LiRhAl2 in Fm-3m by DFT-r2SCAN -> incompressibility 130 GPa
Lu2CoAl4Si2 in I4/mmm, tetragonal, (001) facet by DFT-r2SCAN -> E_ad (intact H2, r2SCAN) -0.19 eV
TiGe in Pnma, orthorhombic, dilute In dopant by DFT-r2SCAN -> In solution energy E_sol 1.41 eV, solution energy of In at the solubility limit 1.41 eV, ΔV_rel(In) 8.6 Å^3
CrBe7Sn8Sb16 in I-4, tetragonal by HSEsol -> calculated band gap 0.00 eV
Sr3GaN3 in P63/m by DFT-r2SCAN -> net magnetic moment μ 0.00 μ_B/atom
NiZnGa in P4/nmm, tetragonal by r²SCAN+rVV10 -> shear modulus μ 34 GPa, elastic modulus (E) 96 GPa
ThPdGa5 in P4/mmm, tetragonal, (112) facet by DFT-r2SCAN -> surface energy per unit area 0.98 J/m^2
La3U2O10 in C2/m, monoclinic, (010) facet by DFT-r2SCAN -> surface energy per unit area 1.32 J/m^2